Calculated properties

When W Σ7 (321)[-111] symmetric tilt GB (bcc) containing Co (one solute atom per 0.94 nm²) is calculated with r²SCAN (remark: not checked against measurements), the segregation energy to the free surface, referenced to a substitutional solute in bulk W, most favourable site on either fracture surface (negative favours segregation) is -1.19 eV.
We ran r²SCAN on F segregant at the N-terminated W(110)/TiN(111) coincidence interface (one solute atom per 0.99 nm², matched at 14:13 surface cells, rotated by 0.8°, TiN strained by 0.8% and -2.2%) (remark: not checked against measurements; an idealized interface, with no sites tried inside the TiN) and found that its free-surface segregation energy of a solute from a substitutional site in bulk W to the W fracture surface (negative if bound) is -6.98 eV.